Computed values

When CoNbSn half-Heusler (biaxial ε$_{∥}$ = -0.75%, (001) plane) is calculated with PBE, the strain energy E$_{s}$ is 2.099 meV atom⁻¹ and the half-trace of the in-plane stress tensor (compression negative) is -2.442 GPa.
We ran rev-vdW-DF2 on GeS$_{2}$Sn [Pmn2$_{1}$, #31] (shear strain of +5.4% between the [001] and [100] directions) and found that its theoretical smallest valence-to-conduction band gap at the same k-point is 1.132 eV.
When MoSe$_{4}$W [P-6m2, #187] (biaxial ε$_{∥}$ = +1.5%, (0001) plane) is calculated with GFN1-xTB (tight binding), the V/N is 19.9 A^3/atom.
We ran PBE+D3(BJ) on W3SnSSe7 [P3m1] and found that its V/N is 20.6 A^3/atom.
We ran PBEsol on CCdGeO [P3m1, #156] and found that its V/N is 15.0 A^3/atom.
When CSiSn [P3m1, #156] is calculated with PBEsol, the theoretical density is 5.107 g cm⁻³, the average nearest-neighbor distance is 2.110 Å, the cell parameter a is 3.640 Å, the lattice constant c is 8.999 Å and the mean distance d$_{avg}$ of the 4 nearest atoms from the C site is 2.175 Å.
We ran PET-OMAD-S (machine-learned potential) on CaSe$_{4}$Y$_{2}$ [Fd-3m, #227] and found that its Voigt–Reuss–Hill shear modulus is 12.43 GPa, its Hill Young's modulus E$_{H}$ is 34.39 GPa, its single-crystal elastic constant C11 is 55.29 GPa, its single-crystal elastic constant C12 is 45.70 GPa, its single-crystal elastic constant C44 is 23.04 GPa and its Poisson's ratio (Hill) is 0.383.
We ran PBEsol on MgZnIn4O8 [F-43m] and found that its theoretical smallest valence-to-conduction band gap at the same k-point is 1.554 eV.
When GeSi3C4 [P3m1] is calculated with PBE, the V/N is 10.9 A^3/atom.
When Er2Fe2AlSi4 [Cmce] is calculated with PBE, the cell parameter a is 5.293 Å, the unit-cell parameter b is 14.72 Å and the lattice constant c is 7.272 Å.
We ran WC on HfS$_{2}$Se$_{2}$V [P-3m1, #164] and found that its near-Fermi-level density of states (DOS, window half-width ≈ 0.2 eV) is 0.383 states/eV per atom, its spin polarization near the Fermi level is 68.67 % and its highest spin magnetic moment among all atomic sites is 1.304 μB.
Experimentally, HfO2 (phase not stated) has a formation enthalpy of -1113.5 kJ/mol, or -3.8469 eV/atom (298 K). We ran PBEsol on rutile HfO$_{2}$ [P4$_{2}$/mnm, #136] and found that its enthalpy of formation is -3.63 eV per atom.
We ran r2SCAN on MoNa$_{2}$O$_{6}$Ti [P4/mmm, #123] (remark: doubtful) and found that its near-Fermi-level density of states (DOS, window half-width ≈ 0.2 eV) is 0.080 states/eV per atom.
We ran rev-vdW-DF2 on Mo$_{3}$Te$_{8}$W [Pmm2, #25] (uniaxial strain ∥ [100]: -0.5%) and found that its strain energy E$_{s}$ is 0.262 meV atom⁻¹ and its applied uniaxial stress (σ > 0 for tension) is -0.609 GPa.
We ran PBEsol on BiH$_{6}$KMg [P3m1, #156] and found that its single-crystal elastic constant C33 is 26.77 GPa, its single-crystal elastic constant C44 is 6.71 GPa, its Poisson's ratio (Hill) is 0.252, its longitudinal acoustic velocity (polycrystalline average) is 2.332 km/s, its transverse elastic wave velocity in the polycrystal is 1.342 km/s and its Debye temperature from elastic wave velocities is 181.2 K.
We ran PBE on C$_{3}$GeSi$_{3}$Sn [P3m1, #156] (biaxial ε$_{∥}$ = +1.2%, (11-20) plane) and found that its cell parameter a is 3.404 Å, its lattice constant c is 11.72 Å, its theoretical density is 4.443 g cm⁻³, its average nearest-neighbor distance is 2.011 Å, its minimum distance from Sn to its nearest neighbors is 2.133 Å and its longest Sn bond length in the first coordination shell is 2.272 Å.
We ran PBEsol+D3(BJ) on BiSbSeTe$_{2}$ [C2/m, #12] (C2/m-type order, 56% pairs of dissimilar atoms) and found that its V/N is 29.1 A^3/atom.
When C$_{2}$SiTa [P3m1, #156] (biaxial ε$_{∥}$ = +1.5%, (0001) plane) is calculated with PBE, the cell parameter a is 3.270 Å, the lattice constant c is 10.92 Å, the theoretical density is 7.656 g cm⁻³, the average nearest-neighbor distance is 1.983 Å, the minimum distance from Ta to its nearest neighbors is 2.040 Å and the longest Ta bond length in the first coordination shell is 2.177 Å.
We ran r2SCAN+rVV10 on Al$_{3}$Y [Fm-3m, #225] and found that its near-Fermi-level density of states (DOS, window half-width ≈ 0.2 eV) is 0.554 states/eV per atom and its mean Fermi velocity ⟨v$_{F}$⟩ is 7.774 10⁵ m/s.
When AlIn$_{2}$P$_{2}$Sb [Imm2, #44] (uniaxial strain ∥ [001]: +1%) is calculated with PET-MAD-S 1.6+D3(BJ) (machine-learned potential), the V/N is 26.4 A^3/atom.
When As$_{2}$Fe$_{2}$K [I4/mmm, #139] is calculated with PBE, the net magnetic moment μ is 0.35 Bohr magnetons per atom.
We ran PBEsol on HfO$_{2}$PbS [Pmm2, #25] (under 12 GPa) and found that its V/N is 15.7 A^3/atom.
When Hf2Zr3MoN6 [Cm] (-2.25% biaxial strain in the (100) plane) is calculated with PBEsol, the theoretical band gap is 0.00 eV.
When Co$_{4}$Ge$_{4}$SrZr [C2/m, #12] (biaxial ε$_{∥}$ = +1.5%, (010) plane) is calculated with PBE, the near-Fermi-level density of states (DOS, window half-width ≈ 0.2 eV) is 0.645 states/eV per atom.
When a 2D sheet of PtTe$_{2}$ is calculated with PBEsol, the lowest ω$_{opt}$(Γ) (< 0 if imaginary) is 131.9 1/cm.
When MgO$_{2}$Zn [P3m1, #156] is calculated with MACE-MPA-0 (machine-learned potential), the structural energy difference relative to the Cm form is 1.26 meV atom⁻¹.
When a sheet of Sb2Te3 is calculated with HSE06, the theoretical band gap is 1.04 eV.
When InLa$_{2}$ [P6$_{3}$/mmc, #194] (biaxial ε$_{∥}$ = +1%, (0001) plane) is calculated with PBEsol, the near-Fermi-level density of states (DOS, window half-width ≈ 0.2 eV) is 1.545 states/eV per atom, the strain energy E$_{s}$ is 1.851 meV atom⁻¹ and the half-trace of the in-plane stress tensor (compression negative) is 0.967 GPa.
We ran GW (G₀W₀@PBE) on GeSSeSn [R3m, #160] (remark: doubtful: the gap is so narrow that the bands may be crossed or inverted) and found that its theoretical band gap is 0.10 eV.
We ran PBE on a 2D sheet of Ga$_{2}$SSe (remark: doubtful) and found that its direction-averaged hole mass m$_{h}$ (harmonic mean) is 2.399 m0.
We ran PET-OMAD-S (machine-learned potential) on CdPPbSb [R3m, #160] and found that its single-crystal elastic constant C11 is 47.04 GPa, its single-crystal elastic constant C12 is 47.56 GPa, its single-crystal elastic constant C13 is 34.00 GPa, its single-crystal elastic constant C33 is 60.73 GPa and its single-crystal elastic constant C44 is 12.07 GPa.
We ran PBEsol on Al$_{2}$Ge$_{2}$La [P-3m1, #164] (biaxial ε$_{∥}$ = -1.5%, (0001) plane) and found that its lowest ω$_{opt}$(Γ) (< 0 if imaginary) is 102.0 1/cm.